Simulation summary

Formula, Symmetry, Functional, Largest screened d-shell local moment in the paramagnetic phase [μ_B], Largest instantaneous d-shell magnetic moment [μ_B], Quasiparticle mass renormalisation
Nb4W, "I4/m, No. 87", PBEsol+DMFT, 0.115, 1.733, 1.096